Formula	Symmetry	Case	Functional	Result
LiAlGeO4	R3	-	DFT (r2SCAN)	density 3.38 g/cm³; energy above competing phases -18 meV/atom; cohesive energy 5.43 eV/atom
Rb$_{2}$LiNiF$_{6}$	C2/m	-	r2SCAN+U	density 4.21 g/cm³; energy above competing phases 8 meV/atom
KCaCo$_{4}$As$_{4}$	P4/mmm	nonmagnetic calculation	DFT (r2SCAN)	density 5.71 g/cm³; cohesive energy 3.79 eV/atom; states at Fermi level 0.613 per eV per atom
Li$_{2}$NiCoO$_{4}$	Imma	-	r2SCAN+U	density 4.99 g/cm³; energy above competing phases 12 meV/atom
NbFeH$_{3}$	Cmcm	-	DFT (r2SCAN)	density 6.88 g/cm³; energy above competing phases 68 meV/atom; cohesive energy 3.71 eV/atom; states at Fermi level 0.21 per eV per atom
Rb$_{2}$Ni$_{3}$Se$_{4}$	Fddd	-	DFT (r2SCAN)	density 4.90 g/cm³; energy above competing phases -53 meV/atom; cohesive energy 3.60 eV/atom
Ba$_{3}$SrCuO$_{5}$	Pmmn	-	DFT (r2SCAN)	density 5.93 g/cm³; energy above competing phases 22 meV/atom; cohesive energy 5.04 eV/atom
CoMoAs$_{2}$O$_{6}$	I$\bar{4}$2d	-	r2SCAN+U	density 4.39 g/cm³; energy above competing phases 56 meV/atom